Computed values

Formula & System & Functional & Remark & 2D density of Zr(film)···Ru(electrode) close contacts [per nm²] & Shortest Zr(film)–Ru(electrode) distance [Å] & avg. contact length, film Zr to electrode Ru [Å] \\
\hline
shorted capacitor of tetragonal (P4mm) PbZr0.5Ti0.5O3 (001) between Ru(0001) electrodes & 11 cation planes thick, ending in (Zr,Ti)O2, ordered alloy, hcp Ru strained to fit the film, abrupt single-domain model, at the interface that the polarization points toward & r²SCAN+rVV10 & not checked against measurements & 12.6 & 2.62 & 3.10 \\